[DLPNO-CCSD(T)/CBS//B3LYP-D4 plus ωB97M-V/SMD solvation] the aqueous cleavage of the Si-Sb bond of SiH2(OH)-SbH2 (a cluster model of antimony-doped silicon) by water, 3 further explicit waters, in pure water, direct path with no adduct (remark: this method missed its lab check): Δ‡G at 25 °C (greatest increase from the reactants or any preceding local minimum) = 69.7 kJ mol⁻¹, per-bond log10 TST rate (rate in s⁻¹) in water alone at T = 25 °C = 0.6